Calculated properties

Compound; Case; Method; Remark; Result
N2O adsorbed on Ru(0001) precovered with 1.3 PhEt per nm²; 1.59 nm² cell, PhEt: ethylbenzene; RPBE//rev-vdW-DF2; the same calculation in rev-vdW-DF2 missed its lab check on clean surfaces; adsorption energy (negative if bound) -0.35 eV
zinc-blende silicon carbide; Zr incorporated on the C sublattice (Zr_{C}); r2SCAN; the spin is unsure; local moment on the Zr atom (charge +1, in its PAW sphere) 0.39 μB